Crystal & Symmetry & Method & Remark & Bulk modulus [GPa] \\
\hline
Ba2N2F & C2/c & PET-MAD-S 1.6 (machine-learned potential) & - & 28 \\
TiVO4 & P212121 & MACE-MPA-0 (machine-learned potential) & - & 174 \\
Sr2InSn & #11 & DFT-PBEsol & - & 33 \\
Ba2MnO3 & C2/c & MACE-MPA-0 (machine-learned potential) & not the ground state & 61 \\